Computed values

When rutile-type TiO2 with 1 Sc and 1 Sb substituted on the Ti sublattice per 16-formula-unit cell (lowest-energy arrangement found, fully relaxed cell, space group Fmm2, axes of the ideal rutile cell with a ≤ b) is calculated with PBEsol on r²SCAN+rVV10 geometries (remark: not checked against measurements; its symmetry isn't settled), the ⟨Z*_aa⟩ of Sc is 4.19 e, the average Born effective charge of Sc along the b axis is 4.19 e, the average Born effective charge of Sc along the c axis is 5.09 e, the ⟨Z*_aa⟩ of O is -2.99 e, the average Born effective charge of O along the b axis is -2.99 e and the average Born effective charge of O along the c axis is -3.58 e.